Calculated properties

Calculations on O on C's site next to a vacancy of Si in 3C-SiC (F-43m) (3C polytype, charge -1, spin 1/2, about Cs symmetry, nucleus: C with 3 Si at 1.78 to 1.80 Å, 3.31 Å from the atom with the most spin, mean of 2 alike) with HSE yield a ¹³C isotropic hyperfine parameter a_iso of 26.4 MHz, an axial component b of the carbon-13 hyperfine tensor (A∥ = a + 2b) of 6.31 MHz, an atomic spin population (Voronoi partitioning) of 0.067 electrons, a s-orbital spin population in the atom's PAW sphere of 0.005 electrons and a net p-electron spin within the atom's projector augmented-wave sphere of 0.035 electrons.